DFT results

formula & space group & case & functional & remark & formation energy [eV/atom] & measured \\
\hline
Ba2WO5 & Pnma & - & DFT-PBEsol & - & -2.79 & - \\
Sc2ZrCoCu2Al3 & Amm2 & - & hybrid DFT (HSE06) & doubtful: it includes the strain energy of another functional's geometry & -0.43 & - \\
ordered Hg$_{0.2}$Zn$_{0.8}$S$_{0.2}$Te$_{0.8}$ & Imm2 & - & r2SCAN+D3(BJ) & doubtful: it includes the strain energy of another functional's geometry & -0.51 & - \\
ordered LaAs$_{0.2}$P$_{0.6}$Sb$_{0.2}$ & Cm & - & DFT (r2SCAN) & doubtful: it includes the strain energy of another functional's geometry & -1.74 & - \\
Sr4SnP & P4/mmm & - & WC & doubtful: it includes the strain energy of another functional's geometry & -0.73 & - \\
ordered In$_{0.2}$Ga$_{0.8}$P$_{0.8}$As$_{0.2}$ & Cm & - & hybrid DFT (HSE06) & - & -0.46 & - \\
Zn$_7$S$_3$Se$_4$ & Imm2 & - & DFT (r2SCAN) & - & -0.90 & - \\
YbZnSn & P6$_3$mc & - & DFT-PBEsol & - & -0.57 & - \\
KInCl$_3$ & R$\bar{3}$ & - & hybrid DFT (HSE06) & - & -1.53 & - \\
Mo$_5$Pt$_4$ & I4/mmm & - & r2SCAN+SOC & doubtful: it includes the strain energy of another functional's geometry & -0.20 & - \\
VPd & P4/mmm & - & DFT-PBEsol & - & -0.22 & - \\
HfSn3S4Se4 & Cm & sheet, 1 layer & r2SCAN+rVV10+SOC & doubtful: it includes the strain energy of another functional's geometry & -0.70 & - \\
ordered In$_{0.25}$Al$_{0.25}$Ga$_{0.5}$P$_{0.75}$Sb$_{0.25}$ & Pm & - & DFT (r2SCAN) & - & -0.39 & - \\
ordered Pb$_2$BiI$_{0.75}$Br$_{0.25}$ & R$\bar{3}$m & - & DFT (r2SCAN) & - & -0.36 & - \\
Ti$_2$CF$_2$ MXene & - & - & rVV10 & - & -2.31 & - \\
ZnSnAsSb & I212121 & - & r2SCAN+D3(BJ) & doubtful: it includes the strain energy of another functional's geometry & -0.14 & - \\
Te$_2$As$_2$S & R$\bar{3}$m & sheet, 1 monolayer & MS-PBEl & doubtful: it includes the strain energy of another functional's geometry & -0.01 & - \\
YNi2Zn4 & P42/mnm & - & MACE-MPA-0 (machine-learned potential) & - & -0.33 & - \\
Ti$_2$Ni & Fd$\bar{3}$m & - & SevenNet-l3i5 (machine-learned potential) & - & -0.32 & formation enthalpy = -20 kcal/mol (298 K) \\
Co$_6$Fe$_3$AlIn$_2$ & Immm & - & DFT-PBEsol & - & -0.06 & - \\
Hf$_2$Ga$_2$Al & Fdd2 & - & hybrid DFT (HSE06) & doubtful: it includes the strain energy of another functional's geometry & -0.56 & - \\
TeO$_2$ & Fdd2 & - & r2SCAN+rVV10 & - & -1.10 & TeO2 (P41212): formation enthalpy = -77.1 kcal/mol, or -1.11 eV/atom (298 K) \\
AuZn$_5$ & P2$_1$/m & - & MACE-MPA-0 (machine-learned potential) & doubtful & -0.09 & - \\
Zr4CuAu3AlGa3 & R3m & - & DFT (r2SCAN) & - & -0.59 & - \\